crystal; space group; functional; electron effective mass m* [m_e]
trigonal BaTiNb2O8; P-3m1; r2SCAN meta-GGA; 1.25